| Crystal | Symmetry | Case | Functional | Ionization energy [eV] |
|---|---|---|---|---|
| Hg2CdTe2S | Cmc21 | (100) surface | r2SCAN+rVV10 | 5.54 |
| NbBi<sub>2</sub>Ba<sub>3</sub>O<sub>9</sub> (100) | C2/m | - | r2SCAN+rVV10 | 5.14 |
| MgAg<sub>2</sub>GeTe<sub>4</sub> (001) | I-42m | - | r²SCAN | 5.14 |
| Cs2SiSe4 | C2/m | (11-1) surface | r²SCAN | 4.44 |
| Zr<sub>2</sub>HfSe<sub>6</sub> (0001) | P-3m1 | - | r2SCAN+rVV10 | 5.94 |
| PbIn<sub>2</sub>Te (110) | I-42d | - | r2SCAN+rVV10 | 4.36 |
| corundum-type Nb<sub>2</sub>Mg<sub>4</sub>O<sub>9</sub> (0001) | - | - | r²SCAN | 5.69 |
| Na3GeTe3 | P21/c | (010) surface | r²SCAN | 4.64 |